unpassivated (110) face of rutile-structured SnO2, ordered monolayer of the thiol C12H23F3S (R-SH → RS* + H*, R = 12,12,12-trifluorododecyl, H* on a surface anion), 2.33 × 10¹⁴ molecules/cm², 1 per cell; rev-vdW-DF2 (remark: not checked against measurements; sensitive to the slab's thickness); monolayer formation energy per molecule from the uncoated substrate and the vapor (negative values favorable): -2.91 eV; SAM formation energy per area vs the unfunctionalized surface and gas-phase precursor (favorable when negative): -6.8 eV/nm²